Calculated properties

Task: estimate the PET-OMat-S (machine-learned potential) result for Ti2MgO4 spinel in Fd-3m ((001) biaxial strain, ε = -0.8%).
Answer: average volume per atom 11.1 Å³/atom

Q: What does PW91 give for Ta3ZrSi4 in Pmm2 (remark: doubtful: it includes the strain energy of another functional's geometry)?
A: The E_form is -0.28 eV per atom.

Q: What does RPBE give for Hf2P in P-62m?
A: The average volume per atom is 18.4 Å³/atom.

Q: What does PET-OMat-S (machine-learned potential) give for Fe6SnGeC2 in P4/mmm?
A: The G_Hill is 109.4 GPa, the E_Hill is 277.7 GPa, the elastic modulus C11 is 386.2 GPa, the elastic modulus C12 is 122.3 GPa, the elastic modulus C13 is 104.6 GPa and the elastic modulus C33 is 374.1 GPa.